## Ti2TaN2 [C2/m]
DFT (r2SCAN) results
magnetic moment: 0.00 Bohr magnetons per atom

## KCaAsO4·8H2O [Amm2]
hybrid DFT (HSE06) results
computed energy band gap: 6.38 eV

## Hg2ZnO3 [P21]
r2SCAN+rVV10 results
volume per atom: 16.1 Å³ per atom

## Sn6IrRu [No. 2]
PET-MAD, harmonic, on a structure that the potential relaxed and DFT didn't results
frequency of the softest zone-centre optic mode with a machine-learning interatomic potential (negative when imaginary): 15 cm^-1
maximum phonon frequency at Γ from a machine-learned interatomic potential (no NAC): 220 cm^-1
lowest phonon frequency at cell-doubling wavevectors from a machine-learning potential (negative if imaginary): -6 cm^-1
maximum phonon frequency (machine-learning potential): 224 cm^-1